r2SCAN meta-GGA run on AlY6Te2 in P-62m, (10-10)-oriented surface, d_slab = 7.1 Å finished: work function Φ = 3.03 eV
DFT (PBEsol) run on AlAg7 in I4/mmm, (100)-oriented surface, d_slab = 4.0 Å finished: work function Φ = 4.51 eV
HSE06 hybrid DFT run on AlNiCoRu in I-4m2, (100)-oriented surface, d_slab = 5.4 Å (remark: doubtful) finished: work function Φ = 4.27 eV
r²SCAN+D3(BJ)-ATM+SOC run on BiNa2Fr in Pmmn, (100)-oriented surface, d_slab = 8.2 Å finished: work function Φ = 2.81 eV
DFT (PBEsol) run on GaAg6Au5 in Immm, (001)-oriented surface, d_slab = 6.0 Å finished: work function Φ = 4.73 eV
N12 run on Pt3Fe in I4/mmm, (100)-oriented surface, d_slab = 3.9 Å finished: work function Φ = 4.97 eV
HLE17 run on Ga2SnBi2 in I4/mmm, (101) surface, 11.2 Å film finished: work function Φ = 4.83 eV
DFT (PBEsol) run on MgAg3Ga3, (10-11) film, about 13 Å thick (on the ordered crystal's own axes) finished: work function Φ = 4.38 eV